First-principles data

With PBEsol (partly with r2SCAN force constants) + T-matrix and Boltzmann transport, we obtain for barium incorporated on the silicon sublattice (BaSi) in 3C-SiC (F-43m, no. 216) (defect conc. 1E20/cm3, q = +2, 4 unpaired e⁻, excl. free-carrier scattering) (remark: the same calculation in r2SCAN missed its lab check on dopants that give free carriers; the defect's scattering is probably a little low; leaves out scattering by the defect's spin or reorientation) a mean phonon-defect scattering rate τ⁻¹ at 2 THz from the force-constant perturbation VK alone of 1.1 ns⁻¹, a mean phonon-defect scattering rate τ⁻¹ at 3 THz from the force-constant perturbation VK alone of 7.8 ns⁻¹, a mean phonon-defect scattering rate τ⁻¹ at 4 THz from the force-constant perturbation VK alone of 49 ns⁻¹, a mean phonon-defect scattering rate τ⁻¹ at 6 THz from the force-constant perturbation VK alone of 260 ns⁻¹, a mean phonon-defect scattering rate τ⁻¹ at 8 THz from the force-constant perturbation VK alone of 160 ns⁻¹ and a mean phonon-defect scattering rate τ⁻¹ at 12 THz from the force-constant perturbation VK alone of 80 ns⁻¹.
With PBEsol (partly with r2SCAN force constants) + T-matrix and Boltzmann transport, we obtain for Ti on C's site in C (Fd-3m) (neutral, 1e20 defects/cm³) (remark: the same calculation in r2SCAN missed its lab check; from a small supercell, whose images affect the defect strongly) a mean phonon-defect scattering rate τ⁻¹ at 4 THz from the force-constant perturbation VK alone of 0.36 ns⁻¹, a mean phonon-defect scattering rate τ⁻¹ at 6 THz from the force-constant perturbation VK alone of 1.9 ns⁻¹, a mean phonon-defect scattering rate τ⁻¹ at 8 THz from the force-constant perturbation VK alone of 6.6 ns⁻¹, a mean phonon-defect scattering rate τ⁻¹ at 12 THz from the force-constant perturbation VK alone of 57 ns⁻¹, a mean phonon-defect scattering rate τ⁻¹ at 16 THz from the force-constant perturbation VK alone of 200 ns⁻¹ and a mean phonon-defect scattering rate τ⁻¹ at 24 THz from the force-constant perturbation VK alone of 120 ns⁻¹.
With HSE06 (partly with r2SCAN force constants) + T-matrix and Boltzmann transport, we obtain for chromium at a substitutional site (CrGe) in Ge (defect conc. 1E20/cm3, q = -1, 3 unpaired e⁻, excl. free-carrier scattering) (remark: the same calculation in r2SCAN missed its lab check on dopants that give free carriers; leaves out scattering by the defect's spin or reorientation; from a small supercell, whose images affect the defect strongly) a mean phonon-defect scattering rate τ⁻¹ at 0.5 THz from the force-constant perturbation VK alone of 7.2 ns⁻¹, a mean phonon-defect scattering rate τ⁻¹ at 1 THz from the force-constant perturbation VK alone of 160 ns⁻¹, a mean phonon-defect scattering rate τ⁻¹ at 1.5 THz from the force-constant perturbation VK alone of 38 ns⁻¹, a mean phonon-defect scattering rate τ⁻¹ at 2 THz from the force-constant perturbation VK alone of 110 ns⁻¹, a mean phonon-defect scattering rate τ⁻¹ at 3 THz from the force-constant perturbation VK alone of 74 ns⁻¹ and a mean phonon-defect scattering rate τ⁻¹ at 4 THz from the force-constant perturbation VK alone of 17 ns⁻¹.
With r2SCAN + T-matrix and Boltzmann transport, we obtain for Ta on Si's site in β-Si3N4 (P63/m) (charge +1, no free-carrier scattering, 1e20 defects/cm³) (remark: this method missed its lab check on dopants that give free carriers; the defect's scattering is probably a little low; this method makes the pure crystal's conductivity far too high) a mean phonon-defect scattering rate τ⁻¹ at 2 THz from the force-constant perturbation VK alone of 0.79 ns⁻¹, a mean phonon-defect scattering rate τ⁻¹ at 3 THz from the force-constant perturbation VK alone of 9.9 ns⁻¹, a mean phonon-defect scattering rate τ⁻¹ at 4 THz from the force-constant perturbation VK alone of 15 ns⁻¹, a mean phonon-defect scattering rate τ⁻¹ at 6 THz from the force-constant perturbation VK alone of 93 ns⁻¹, a mean phonon-defect scattering rate τ⁻¹ at 8 THz from the force-constant perturbation VK alone of 96 ns⁻¹ and a mean phonon-defect scattering rate τ⁻¹ at 12 THz from the force-constant perturbation VK alone of 75 ns⁻¹.
With PBEsol (partly with r2SCAN force constants) + T-matrix and Boltzmann transport, we obtain for Ca on In's site in zinc-blende InAs (F-43m) (charge -1, no free-carrier scattering, 1e20 defects/cm³) (remark: the same calculation in r2SCAN missed its lab check on dopants that give free carriers; the defect's scattering is probably a little low; the host's gap nearly or wholly closes in this functional) a mean phonon-defect scattering rate τ⁻¹ at 0.5 THz from the force-constant perturbation VK alone of 0.78 ns⁻¹, a mean phonon-defect scattering rate τ⁻¹ at 1 THz from the force-constant perturbation VK alone of 160 ns⁻¹, a mean phonon-defect scattering rate τ⁻¹ at 1.5 THz from the force-constant perturbation VK alone of 53 ns⁻¹ and a mean phonon-defect scattering rate τ⁻¹ at 2 THz from the force-constant perturbation VK alone of 45 ns⁻¹.
Calculations on interstitial N in α-Al2O3 (R-3c) (charge -3, no free-carrier scattering, 1e20 defects/cm³) with HSE06 (partly with r2SCAN force constants) + T-matrix and Boltzmann transport (remark: the same calculation in r2SCAN missed its lab check on dopants that give free carriers; the defect's scattering is probably a little low) yield a mean phonon-defect scattering rate τ⁻¹ at 2 THz from the force-constant perturbation VK alone of 1.1 ns⁻¹, a mean phonon-defect scattering rate τ⁻¹ at 3 THz from the force-constant perturbation VK alone of 6.8 ns⁻¹, a mean phonon-defect scattering rate τ⁻¹ at 4 THz from the force-constant perturbation VK alone of 39 ns⁻¹, a mean phonon-defect scattering rate τ⁻¹ at 6 THz from the force-constant perturbation VK alone of 300 ns⁻¹, a mean phonon-defect scattering rate τ⁻¹ at 8 THz from the force-constant perturbation VK alone of 230 ns⁻¹ and a mean phonon-defect scattering rate τ⁻¹ at 12 THz from the force-constant perturbation VK alone of 270 ns⁻¹.
Calculations on Li on Zn's site in wurtzite ZnO (P63mc) (charge -1, no free-carrier scattering, 1e20 defects/cm³) with PBEsol (partly with r2SCAN force constants) + T-matrix and Boltzmann transport (remark: the same calculation in r2SCAN missed its lab check on dopants that give free carriers; the defect's scattering is probably a little low; the longest shear waves are probably too slow) yield a mean phonon-defect scattering rate τ⁻¹ at 0.5 THz from the force-constant perturbation VK alone of 0.0061 ns⁻¹ and a mean phonon-defect scattering rate τ⁻¹ at 1 THz from the force-constant perturbation VK alone of 0.10 ns⁻¹.
Calculations on calcium incorporated on the magnesium sublattice (CaMg) in MgO (magnesium oxide) (uncharged defects, concentration 1×10^20 cm^-3) with PBEsol (partly with r2SCAN force constants) + T-matrix and Boltzmann transport (remark: the same calculation in r2SCAN missed its lab check) yield a mean phonon-defect scattering rate τ⁻¹ at 2 THz from the force-constant perturbation VK alone of 0.084 ns⁻¹, a mean phonon-defect scattering rate τ⁻¹ at 3 THz from the force-constant perturbation VK alone of 0.43 ns⁻¹, a mean phonon-defect scattering rate τ⁻¹ at 4 THz from the force-constant perturbation VK alone of 1.5 ns⁻¹, a mean phonon-defect scattering rate τ⁻¹ at 6 THz from the force-constant perturbation VK alone of 8.3 ns⁻¹, a mean phonon-defect scattering rate τ⁻¹ at 8 THz from the force-constant perturbation VK alone of 40 ns⁻¹ and a mean phonon-defect scattering rate τ⁻¹ at 12 THz from the force-constant perturbation VK alone of 120 ns⁻¹.
With HSE06 (partly with r2SCAN force constants) + T-matrix and Boltzmann transport, we obtain for the hydrogen interstitial (H_i) in GaN (gallium nitride) ([defect] = 1×10²⁰ cm⁻³, q = -1, ignoring scattering from mobile carriers) (remark: the same calculation in r2SCAN missed its lab check on dopants that give free carriers; the defect's scattering is probably a little low) a mean phonon-defect scattering rate τ⁻¹ at 1 THz from the force-constant perturbation VK alone of 0.060 ns⁻¹, a mean phonon-defect scattering rate τ⁻¹ at 1.5 THz from the force-constant perturbation VK alone of 0.31 ns⁻¹, a mean phonon-defect scattering rate τ⁻¹ at 2 THz from the force-constant perturbation VK alone of 0.99 ns⁻¹, a mean phonon-defect scattering rate τ⁻¹ at 3 THz from the force-constant perturbation VK alone of 7.3 ns⁻¹, a mean phonon-defect scattering rate τ⁻¹ at 4 THz from the force-constant perturbation VK alone of 58 ns⁻¹ and a mean phonon-defect scattering rate τ⁻¹ at 6 THz from the force-constant perturbation VK alone of 32 ns⁻¹.
Calculations on chromium incorporated on the gallium sublattice (CrGa) in GaAs (gallium arsenide) (defect conc. 1E20/cm3, q = -1, 4 unpaired e⁻, excl. free-carrier scattering) with HSE06 (partly with r2SCAN force constants) + T-matrix and Boltzmann transport (remark: the same calculation in r2SCAN missed its lab check on dopants that give free carriers; the defect's scattering is probably a little low; leaves out scattering by the defect's spin or reorientation; rough, as its electronic state depends on the k-points) yield a mean phonon-defect scattering rate τ⁻¹ at 0.5 THz from the force-constant perturbation VK alone of 0.87 ns⁻¹, a mean phonon-defect scattering rate τ⁻¹ at 1 THz from the force-constant perturbation VK alone of 92 ns⁻¹, a mean phonon-defect scattering rate τ⁻¹ at 1.5 THz from the force-constant perturbation VK alone of 97 ns⁻¹, a mean phonon-defect scattering rate τ⁻¹ at 2 THz from the force-constant perturbation VK alone of 88 ns⁻¹, a mean phonon-defect scattering rate τ⁻¹ at 3 THz from the force-constant perturbation VK alone of 47 ns⁻¹ and a mean phonon-defect scattering rate τ⁻¹ at 4 THz from the force-constant perturbation VK alone of 6.9 ns⁻¹.
Calculations on the oxygen interstitial (O_i) in cubic BN (F-43m, no. 216) (1 × 10²⁰ cm⁻³ defects in the +1 charge state, 1 unpaired electron each, excluding scattering by free carriers) with PBEsol (partly with r2SCAN force constants) + T-matrix and Boltzmann transport (remark: the same calculation in r2SCAN missed its lab check on dopants that give free carriers; the defect's scattering is probably a little low; leaves out scattering by the defect's spin or reorientation; from a small supercell, whose images affect the defect strongly) yield a mean phonon-defect scattering rate τ⁻¹ at 3 THz from the force-constant perturbation VK alone of 0.11 ns⁻¹, a mean phonon-defect scattering rate τ⁻¹ at 4 THz from the force-constant perturbation VK alone of 0.38 ns⁻¹, a mean phonon-defect scattering rate τ⁻¹ at 6 THz from the force-constant perturbation VK alone of 2.5 ns⁻¹, a mean phonon-defect scattering rate τ⁻¹ at 8 THz from the force-constant perturbation VK alone of 12 ns⁻¹, a mean phonon-defect scattering rate τ⁻¹ at 12 THz from the force-constant perturbation VK alone of 96 ns⁻¹ and a mean phonon-defect scattering rate τ⁻¹ at 16 THz from the force-constant perturbation VK alone of 81 ns⁻¹.
Calculations on the aluminum interstitial (Al_i) in zinc-blende Ge0.5Si0.5 (ordered host, 1×10²⁰ defects per cm³ in charge state +1, excluding free-carrier scattering) with HSE06 (partly with r2SCAN force constants) + T-matrix and Boltzmann transport (remark: the same calculation in r2SCAN missed its lab check on dopants that give free carriers; from a small supercell, whose images affect the defect strongly; the real, disordered material conducts heat much less well) yield a mean phonon-defect scattering rate τ⁻¹ at 0.5 THz from the force-constant perturbation VK alone of 0.0053 ns⁻¹, a mean phonon-defect scattering rate τ⁻¹ at 1 THz from the force-constant perturbation VK alone of 0.083 ns⁻¹, a mean phonon-defect scattering rate τ⁻¹ at 1.5 THz from the force-constant perturbation VK alone of 0.48 ns⁻¹, a mean phonon-defect scattering rate τ⁻¹ at 2 THz from the force-constant perturbation VK alone of 2.7 ns⁻¹, a mean phonon-defect scattering rate τ⁻¹ at 3 THz from the force-constant perturbation VK alone of 39 ns⁻¹ and a mean phonon-defect scattering rate τ⁻¹ at 4 THz from the force-constant perturbation VK alone of 49 ns⁻¹.
Calculations on arsenic at a substitutional site (AsSi) in Si ([defect] = 1×10²⁰ cm⁻³, q = +1, ignoring scattering from mobile carriers) with HSE06 (partly with r2SCAN force constants) + T-matrix and Boltzmann transport (remark: the same calculation in r2SCAN missed its lab check on dopants that give free carriers) yield a mean phonon-defect scattering rate τ⁻¹ at 1 THz from the force-constant perturbation VK alone of 0.00076 ns⁻¹, a mean phonon-defect scattering rate τ⁻¹ at 1.5 THz from the force-constant perturbation VK alone of 0.0059 ns⁻¹, a mean phonon-defect scattering rate τ⁻¹ at 2 THz from the force-constant perturbation VK alone of 0.027 ns⁻¹, a mean phonon-defect scattering rate τ⁻¹ at 3 THz from the force-constant perturbation VK alone of 0.29 ns⁻¹, a mean phonon-defect scattering rate τ⁻¹ at 4 THz from the force-constant perturbation VK alone of 3.8 ns⁻¹ and a mean phonon-defect scattering rate τ⁻¹ at 6 THz from the force-constant perturbation VK alone of 2.5 ns⁻¹.
Calculations on hydrogen incorporated on the oxygen sublattice (HO) in m-HfO2 (O site with CN = 3, q = +1, defect conc. 1E20/cm3, excl. free-carrier scattering) with HSE06 (partly with r2SCAN force constants) + T-matrix and Boltzmann transport (remark: the same calculation in r2SCAN missed its lab check on dopants that give free carriers; the defect's scattering is probably a little low; the host's anharmonic force constants fit less well than usual) yield a mean phonon-defect scattering rate τ⁻¹ at 1.5 THz from the force-constant perturbation VK alone of 1.2 ns⁻¹, a mean phonon-defect scattering rate τ⁻¹ at 2 THz from the force-constant perturbation VK alone of 4.5 ns⁻¹, a mean phonon-defect scattering rate τ⁻¹ at 3 THz from the force-constant perturbation VK alone of 18 ns⁻¹, a mean phonon-defect scattering rate τ⁻¹ at 4 THz from the force-constant perturbation VK alone of 26 ns⁻¹, a mean phonon-defect scattering rate τ⁻¹ at 6 THz from the force-constant perturbation VK alone of 58 ns⁻¹ and a mean phonon-defect scattering rate τ⁻¹ at 8 THz from the force-constant perturbation VK alone of 78 ns⁻¹.
With r2SCAN + T-matrix and Boltzmann transport, we obtain for yttrium incorporated on the aluminum sublattice (YAl) in AlN (aluminum nitride) (uncharged defects, concentration 1×10^20 cm^-3) (remark: this method missed its lab check) a mean phonon-defect scattering rate τ⁻¹ at 2 THz from the force-constant perturbation VK alone of 0.72 ns⁻¹, a mean phonon-defect scattering rate τ⁻¹ at 3 THz from the force-constant perturbation VK alone of 4.7 ns⁻¹, a mean phonon-defect scattering rate τ⁻¹ at 4 THz from the force-constant perturbation VK alone of 24 ns⁻¹, a mean phonon-defect scattering rate τ⁻¹ at 6 THz from the force-constant perturbation VK alone of 200 ns⁻¹, a mean phonon-defect scattering rate τ⁻¹ at 8 THz from the force-constant perturbation VK alone of 88 ns⁻¹ and a mean phonon-defect scattering rate τ⁻¹ at 12 THz from the force-constant perturbation VK alone of 28 ns⁻¹.
With r2SCAN + T-matrix and Boltzmann transport, we obtain for antimony incorporated on the phosphorus sublattice (SbP) in B3 AlP (uncharged defects, concentration 1×10^20 cm^-3) (remark: this method missed its lab check) a mean phonon-defect scattering rate τ⁻¹ at 1 THz from the force-constant perturbation VK alone of 0.011 ns⁻¹, a mean phonon-defect scattering rate τ⁻¹ at 1.5 THz from the force-constant perturbation VK alone of 0.070 ns⁻¹, a mean phonon-defect scattering rate τ⁻¹ at 2 THz from the force-constant perturbation VK alone of 0.31 ns⁻¹, a mean phonon-defect scattering rate τ⁻¹ at 3 THz from the force-constant perturbation VK alone of 4.0 ns⁻¹, a mean phonon-defect scattering rate τ⁻¹ at 4 THz from the force-constant perturbation VK alone of 30 ns⁻¹ and a mean phonon-defect scattering rate τ⁻¹ at 6 THz from the force-constant perturbation VK alone of 29 ns⁻¹.
Calculations on Ga on In's site in zinc-blende InP (F-43m) (neutral, 1e20 defects/cm³) with r2SCAN + T-matrix and Boltzmann transport (remark: this method missed its lab check) yield a mean phonon-defect scattering rate τ⁻¹ at 0.5 THz from the force-constant perturbation VK alone of 0.0061 ns⁻¹, a mean phonon-defect scattering rate τ⁻¹ at 1 THz from the force-constant perturbation VK alone of 0.15 ns⁻¹, a mean phonon-defect scattering rate τ⁻¹ at 1.5 THz from the force-constant perturbation VK alone of 2.1 ns⁻¹, a mean phonon-defect scattering rate τ⁻¹ at 2 THz from the force-constant perturbation VK alone of 15 ns⁻¹ and a mean phonon-defect scattering rate τ⁻¹ at 3 THz from the force-constant perturbation VK alone of 24 ns⁻¹.
Calculations on cobalt incorporated on the indium sublattice (CoIn) in bixbyite In2O3 (Ia-3, no. 206) (In position of site symmetry S6, charge state 0, defect density 1E20/cm³) with HSE06 (partly with r2SCAN force constants) + T-matrix and Boltzmann transport (remark: the same calculation in r2SCAN missed its lab check) yield a mean phonon-defect scattering rate τ⁻¹ at 0.5 THz from the force-constant perturbation VK alone of 0.0080 ns⁻¹, a mean phonon-defect scattering rate τ⁻¹ at 1 THz from the force-constant perturbation VK alone of 0.10 ns⁻¹, a mean phonon-defect scattering rate τ⁻¹ at 1.5 THz from the force-constant perturbation VK alone of 0.47 ns⁻¹, a mean phonon-defect scattering rate τ⁻¹ at 2 THz from the force-constant perturbation VK alone of 1.6 ns⁻¹, a mean phonon-defect scattering rate τ⁻¹ at 3 THz from the force-constant perturbation VK alone of 19 ns⁻¹ and a mean phonon-defect scattering rate τ⁻¹ at 4 THz from the force-constant perturbation VK alone of 31 ns⁻¹.
With r2SCAN + T-matrix and Boltzmann transport, we obtain for the lithium interstitial (Li_i) in corundum-type Ga2O3 ([defect] = 1×10²⁰ cm⁻³, q = +1, ignoring scattering from mobile carriers) (remark: this method missed its lab check on dopants that give free carriers; the defect's scattering is probably a little low) a mean phonon-defect scattering rate τ⁻¹ at 1.5 THz from the force-constant perturbation VK alone of 0.50 ns⁻¹, a mean phonon-defect scattering rate τ⁻¹ at 2 THz from the force-constant perturbation VK alone of 1.6 ns⁻¹, a mean phonon-defect scattering rate τ⁻¹ at 3 THz from the force-constant perturbation VK alone of 13 ns⁻¹, a mean phonon-defect scattering rate τ⁻¹ at 4 THz from the force-constant perturbation VK alone of 59 ns⁻¹, a mean phonon-defect scattering rate τ⁻¹ at 6 THz from the force-constant perturbation VK alone of 46 ns⁻¹ and a mean phonon-defect scattering rate τ⁻¹ at 8 THz from the force-constant perturbation VK alone of 81 ns⁻¹.
Calculations on S on O's site in ZnInGaO4 (R3m) (ordered model, (1 Ga + 3 Zn)-coordinated O site, neutral, 1e20 defects/cm³) with HSE06 (partly with r2SCAN force constants) + T-matrix and Boltzmann transport (remark: the same calculation in r2SCAN missed its lab check; the real, disordered material conducts heat much less well) yield a mean phonon-defect scattering rate τ⁻¹ at 0.5 THz from the force-constant perturbation VK alone of 0.0044 ns⁻¹, a mean phonon-defect scattering rate τ⁻¹ at 1 THz from the force-constant perturbation VK alone of 0.082 ns⁻¹, a mean phonon-defect scattering rate τ⁻¹ at 1.5 THz from the force-constant perturbation VK alone of 0.62 ns⁻¹, a mean phonon-defect scattering rate τ⁻¹ at 2 THz from the force-constant perturbation VK alone of 4.0 ns⁻¹, a mean phonon-defect scattering rate τ⁻¹ at 3 THz from the force-constant perturbation VK alone of 46 ns⁻¹ and a mean phonon-defect scattering rate τ⁻¹ at 4 THz from the force-constant perturbation VK alone of 39 ns⁻¹.